Compound & System & Method & Remark & ²⁹Si isotropic hf coupling (A$_{xx}$ + A$_{yy}$ + A$_{zz}$)/3 [MHz] & ²⁹Si anisotropic HFCC A$_{aniso}$ (A∥ = A$_{iso}$ + 2A_aniso) [MHz] \\
\hline
4H-carborundum & pair made of Be substituting for Si and F substituting for C, 4H polytype, charge 0, spin 1/2, on the hexagonal site of Si and the quasi-cubic site of C, about C1 symmetry, nucleus: Si with 4 C at 1.84 to 1.91 Å, 3.12 Å from the atom with the most spin & HSE06 hybrid DFT & this charge is never the stable one; the isotropic part lacks core polarization & -75.0 & -1.34 \\